DFT results

DFT-PBEsol gives the band of the O-H stretch of hydrogen-bonded OH bonded to Si (one mode per cell) at the reacting site after the step Zr-O-H* + HfCl4 → Zr-O-HfCl3* + HCl (earlier: ZrCl4 binds at O-H and loses Cl as HCl, then H2O replaces the grafted group's Cl with OH, releasing HCl (three times)) on hydroxylated (101) face of α-cristobalite SiO$_{2}$ with 4.9 OH nm⁻² present as single silanols (simulation cell of 1.6 nm²) (remark: not checked against measurements; the product may have lower forms; rough, from few k-points) an IR band intensity per simulation cell (sum over both field directions parallel to the surface) of 1300 km/mol.
DFT-PBEsol predicts that the band of the Si-N stretch of NH bonded to Hf and Si (mixed with the Si-N stretch of NH2 bonded to Si; one mode per cell) at the reacting site after the step N-H* + HfCl4 → N-HfCl3* + HCl on (10-10)-oriented β-Si$_{3}$N$_{4}$ with 4.5 NH$_{2}$ and 4.5 NH surface species per nm² (simulation cell of 1.3 nm²) (remark: not checked against measurements; the product may have lower forms) has an integrated IR absorption intensity per cell, polarised along the surface normal of 130 km/mol.
r²SCAN+rVV10 predicts that the band of the skeletal bend at CH bonded to two C and Ir (the 3rd highest in wavenumber of 4 such; one mode per cell) at the reacting site after the step RuCp2 → Ru(C5H5)* + C5H5* on Ir(111)-(2×2)-O (fcc hollow, 1/4 ML) (simulation cell of 1.0 nm²) (remark: not checked against measurements; the product may have lower forms) has an integrated IR absorption intensity per cell, polarised along the surface normal of 0.0 km/mol.
DFT-PBEsol gives the band of the Si-H stretch of SiH bonded to two Si and Sn (one mode per cell) at the reacting site before the step H* + H* → H2(g) (at neighbouring atoms of two dimers in one row (Si-H and Sn-H)) on H-covered Si(001)-2×1 (2.4 nm² cell) (remark: not checked against measurements; rough, from few k-points) an IR band intensity per simulation cell (sum over both field directions parallel to the surface) of 27 km/mol.
rev-vdW-DF2 gives the band of the O-H stretch of OH bonded to Ga and Mo (one mode per cell) at the reacting site before the step O-MoO2Cl* + H2O → O-MoO2(OH)* + HCl (earlier: MoO2Cl2 binds at O-H and loses Cl as HCl) on amorphous InGaZnO$_{4}$ surface carrying 6.9 × 10¹⁴ OH/cm² (simulation cell of 1.2 nm²) (remark: not checked against measurements; one small patch, and a learned potential made the glass) an integrated IR absorption intensity per cell, polarised along the surface normal of 15 km/mol.
r²SCAN+rVV10 predicts that the band of the umbrella of CH3 bonded to Pt (2 modes per cell) at the reacting site after the step Pt(MeCp)Me3 → Pt(MeCp)Me2* + Me* on Ru(0001) with 0.25 ML of O in hcp hollows, (2×2) (simulation cell of 1.0 nm²) (remark: not checked against measurements; the product may have lower forms) has an integrated IR absorption intensity per cell, polarised along the surface normal of 0.2 km/mol.
r²SCAN+rVV10 gives the band of the bend of GeH bonded to three Ge (4 modes per cell) at the reacting site before the step GeH3* → GeH* + H2(g) (at two bonded surface atoms (Ge-GeH3 and Ge-H)) on Ge(110) surface with all other sites capped by H (simulation cell of 1.4 nm²) (remark: not checked against measurements) an integrated IR absorption intensity per cell, polarised along the surface normal of 2.5 km/mol.
DFT-PBEsol gives the band of the Si-H stretch of SiH bonded to three Mo (one mode per cell) at the reacting site after the step SiH3(NiPr2) → SiH3* + NiPr2* on Mo(110) (clean) (simulation cell of 1.1 nm²) (remark: not checked against measurements; the product may have lower forms) an integrated IR absorption intensity per cell, polarised along the surface normal of 25 km/mol.
r²SCAN+rVV10 gives the band of the Ga-N stretch of NH2 bonded to Ga (one mode per cell) at the reacting site after the step N-H* + SiMe3(NMe2) → N-SiMe3* + HNMe2 on GaN(10-10) fully covered with Ga–NH$_{2}$ and N–H groups (one adsorbate per top-layer Ga or N) (simulation cell of 1.0 nm²) (remark: not checked against measurements; the product may have lower forms) an integrated IR absorption intensity per cell, polarised along the surface normal of 9.7 km/mol.
DFT-PBEsol gives the band of the C-H stretch of CH3 bonded to N (the 4th highest in wavenumber of 6 such; 2 modes per cell) at the reacting site after the step Hf(NMe2)4 → Hf(NMe2)3* + NMe2* on clean AlN(10-10) slab (simulation cell of 0.9 nm²) (remark: not checked against measurements; the product may have lower forms; rough, from few k-points) an IR band intensity per simulation cell (sum over both field directions parallel to the surface) of 24 km/mol.
r²SCAN+rVV10 gives the band of the antisymmetric N-C stretch of CH3 bonded to N (one mode per cell) at the reacting site after the step SiMe3(NMe2) → SiMe3* + NMe2* on clean MgO(100) slab (simulation cell of 1.4 nm²) (remark: not checked against measurements; the product may have lower forms) an integrated IR absorption intensity per cell, polarised along the surface normal of 0.0 km/mol.
DFT-PBEsol gives the band of the O-H stretch of OH bonded to two Al (the lower in wavenumber of 2 such; 3 modes per cell) at the reacting site before the step Ru(dmbd)(CO)3 → Ru(dmbd)(CO)2* + CO (dmbd = 2,3-dimethylbutadiene) on hydroxyl-terminated α-Al$_{2}$O$_{3}$(0001) (15.3 μ-OH/nm²) (simulation cell of 1.4 nm²) (remark: not checked against measurements; rough, from few k-points) an IR band intensity per simulation cell (sum over both field directions parallel to the surface) of 80 km/mol.
rev-vdW-DF2 gives the band of the O-H stretch of OH bonded to two Hf (one mode per cell) at the reacting site after the step O-MoF5* + H2O → O-MoF4(OH)* + HF (earlier: MoF6 binds at O-H and loses F as HF) on hydroxyl-terminated monoclinic HfO$_{2}$(-111) with 2.3 terminal and 2.3 bridged OH per nm² (simulation cell of 1.3 nm²) (remark: not checked against measurements; other bonds also changed, which the equation doesn't show; the product may have lower forms) an integrated IR absorption intensity per cell, polarised along the surface normal of 17 km/mol.
r²SCAN+rVV10 gives the band of the rock of CH2 bonded to C and S (mixed with the rock of CH3 bonded to C; one mode per cell) at the reacting site after the step EtSH → SEt* + H* (EtSH dissociates at a bond to H) on Cu(111) (clean) (simulation cell of 0.9 nm²) (remark: not checked against measurements; the product may have lower forms) an integrated IR absorption intensity per cell, polarised along the surface normal of 1.1 km/mol.
DFT-PBEsol predicts that the band of the antisymmetric deformation of CH3 bonded to N (the lower in wavenumber of 2 such; 2 modes per cell) at the reacting site after the step SiMe3(NMe2) → SiMe3* + NMe2* on W(110) (clean) (simulation cell of 1.1 nm²) (remark: not checked against measurements; the product may have lower forms) has an integrated IR absorption intensity per cell, polarised along the surface normal of 0.2 km/mol.